First-principles data

ordered LiCl0.75Br0.25 (space group Pm-3m, cubic)
functional: HSE06 hybrid DFT
min. optical phonon freq. at Γ (imag. as negative): 95.54 cm-1